Simulation summary

1. Sc3Pb intermetallic [Pm-3m]: HSE06 (remark: without LO-TO splitting) highest-frequency Γ mode without LO–TO splitting 168 cm-1
2. AlIn4PAs4 [Imm2], under an applied pressure of 1.5 GPa: CHGNet 0.3.0 (machine-learned potential) (remark: without LO-TO splitting) highest-frequency Γ mode without LO–TO splitting 247 cm-1
3. scandium nickel antimonide (Sc2NiSb) [Amm2]: PBEsol (remark: without LO-TO splitting) highest-frequency Γ mode without LO–TO splitting 246 cm-1
4. Ru2CuAl3 intermetallic [Cmmm], under an applied pressure of 2.5 GPa: PET-OMAD-S (machine-learned potential) (remark: without LO-TO splitting) highest-frequency Γ mode without LO–TO splitting 399 cm-1
5. potassium magnesium antimonide (KMg4Sb3) [R-3m], under biaxial strain of +3% in the (0001) plane: HSE06 (remark: without LO-TO splitting) highest-frequency Γ mode without LO–TO splitting 306 cm-1
6. GaInSe2I2 [Cm]: HSE06+D3(BJ) (remark: without LO-TO splitting) highest-frequency Γ mode without LO–TO splitting 268 cm-1
7. Ti3S5Se [R3], fixed Hf3S5Se cell: r2SCAN+D3(BJ) (remark: without LO-TO splitting) highest-frequency Γ mode without LO–TO splitting 313 cm-1
8. CuHg2InTe4 [Cm], +3.6% biaxial strain in the (010) plane, other dimensions held: PBEsol (remark: without LO-TO splitting) highest-frequency Γ mode without LO–TO splitting 150 cm-1
9. lead silicide (PbSi7) [Cm]: r2SCAN (remark: without LO-TO splitting) highest-frequency Γ mode without LO–TO splitting 507 cm-1
10. In2GaAlAs4 [Cm]: PBEsol (remark: without LO-TO splitting) highest-frequency Γ mode without LO–TO splitting 343 cm-1
11. Hg4Se3Te [R3m], +2.4% biaxial strain in the (11-20) plane: Stillinger-Weber (force field) (remark: without LO-TO splitting) highest-frequency Γ mode without LO–TO splitting 207 cm-1
12. indium gallium aluminum nitride (In3GaAlN5) [R3m], under biaxial strain of -3% in the (10-10) plane: PET-OMat-S (machine-learned potential) (remark: without LO-TO splitting) highest-frequency Γ mode without LO–TO splitting 779 cm-1
13. sodium lutetium ruthenium hydride (NaLuRuH6) [F-43m]: r2SCAN (remark: without LO-TO splitting) highest-frequency Γ mode without LO–TO splitting 1919 cm-1
14. In2KClBr2 [I4/mmm]: PET-MAD-S 1.6 (machine-learned potential) (remark: without LO-TO splitting) highest-frequency Γ mode without LO–TO splitting 130 cm-1
15. yttrium scandium indium nitride (Y2ScInN4) [Cmmm], under biaxial strain of +1.2% in the (001) plane: PBEsol (remark: without LO-TO splitting) highest-frequency Γ mode without LO–TO splitting 603 cm-1
16. Al2AsSbO8 [Cmmm]: PBEsol (remark: without LO-TO splitting) highest-frequency Γ mode without LO–TO splitting 834 cm-1